First-principles data

DFT-PBEsol predicts that Ti2TaRuO8 [Immm, No. 71] (remark: doubtful: the cell and its end members may not have kept one structure) has a TiRuO4–TiTaO4 mixing energy (Cmmm endmembers as reference) of -84.90 meV atom⁻¹.